Calculated properties

| compound | space group | case | theory | remark | result |
|---|---|---|---|---|---|
| potassium thallium iodide (KTlI2) | R-3m, #166 | (11-20) surface, d_slab = 4.9 Å | HSE06 | - | calculated lowest direct bandgap 4.260 eV |
| SnGeS2Se2 | P21/m, #11 | freestanding sheet, 2 monolayers | r2SCAN | doubtful | conduction-band effective mass 0.32 mₑ |
| blossite (copper(II) pyrovanadate) | - | (010) surface, d_slab = 15.2 Å | PBEsol | not the ground state | γ_surf 0.4 J/m^2 |
| intermetallic NbIr | - | (101)-oriented film, slab thickness of about 9 Å | PBEsol+SOC | - | D(E) averaged from about 0.2 eV below to about 0.2 eV above EF 0.918 states/eV per atom |
| scandium vanadium oxide (ScVO3) | R-3, #148 | (11-20) surface, d_slab = 10.3 Å | HISS | - | calculated band gap Eg 1.5 eV |
| W2O3Br4 | C2/m, #12 | - | r²SCAN+rVV10 | - | average Br nearest-neighbor distance 2.557 angstrom |
| AlSiO3 | P-31m, #162 | - | PBEsol | - | ΘD (elastic) 793.7 K |
| cobalt nickel boride (CoNi2B) | Cmcm, #63 | (110) surface, d_slab = 10.3 Å | PBEsol | - | γ_surf 2.8 J/m^2 |
| intermetallic Sr2AgBi(110) slab | Fm-3m, #225 | d_slab = 11.2 Å | TM | - | electron affinity χ 2.9 eV |
| Y2CoS2Te2O14 | P-1, #2 | - | r2SCAN | - | lattice parameter along the a axis 5.261 angstrom; lattice parameter b 7.808 angstrom; c 8.077 angstrom |
| Hf3Co4Ge2Si2 | C2/m, #12 | scandium substitutional on hafnium (6-fold site), substitution level 1/9 | r²SCAN+SOC | doubtful: it includes the strain energy of another functional's geometry | substitution energy E_sub -0.3 eV |
| rubidium aluminum sulfide (RbAlS2) | C2, #5 | zinc substitutional on aluminum (site 1 of 2), with 25% zinc | r2SCAN | - | total spin magnetic moment of the cell 1 Bohr magnetons; maximum local spin moment 0.123 Bohr magnetons |
| BaSrPBr(11-20) slab | R3m, #160 | d_slab = 6.8 Å | r2SCAN | - | electron affinity χ 2.1 eV |
| rubidium magnesium cadmium fluoride (Rb2MgCdF6) | Fm-3m, #225 | neutral fluorine interstitial, supercell size: 30 atoms, reference: pure elements | HSE06 | doubtful: it includes the strain energy of another functional's geometry | formation enthalpy 1.4 eV |
| K4CdBi2 | R-3m | (11-20) surface, 15.2 Å film | HSE06 | - | nearest-neighbor distance averaged over all atoms 3.211 angstrom; geometric slab thickness excluding atomic radii 12.35 angstrom; minimum atomic pair distance r_min 2.739 angstrom |
| intermetallic CoPd2(001) slab | I4/mmm, #139 | d_slab = 5.5 Å | PBEsol | - | magnetic moment per atom 0.9 μB per atom |
| YAlGeO5 | Pbam, #55 | cadmium substitutional on aluminum, substitution level 1/4 | PBEsol | doubtful | total spin magnetic moment of the cell 0.500 Bohr magnetons; maximum local spin moment 0.086 Bohr magnetons |
| La4YSn3 | I4/mcm | - | r²SCAN+SOC | - | atomic volume 32 Å^3/atom |
| Sc3RhAl3Sn2 | P-62m | - | HISS | doubtful | D(E) averaged from about 0.2 eV below to about 0.2 eV above EF 0.220 states/eV per atom |
| Ga8P5Sb3 | R3, #146 | neutral phosphorus antisite on the antimony site, supercell size: 32 atoms, reference: pure elements | PET-MAD-S 1.6 (machine-learned potential) | - | formation enthalpy -0.6 eV |
| Sb2AsTe2 | C2/m, #12 | - | HSE12s | - | calculated band gap Eg 0.0 eV |
| titanium indium carbide (Ti4In2C) | I41/amd, #141 | - | HSE06 | - | calculated band gap Eg 0.0 eV |
| intermetallic MgNiSn2 | Cmmm, #65 | - | r²SCAN+rVV10 | - | D(E) averaged from about 0.2 eV below to about 0.2 eV above EF 0.309 states/eV per atom; average vF 7.513 10⁵ m/s |
| lithium iron aluminum oxide (LiFeAl2O6) | C2/m, #12 | (010) surface, d_slab = 12.6 Å | HISS | not the ground state | calculated band gap Eg 3.0 eV |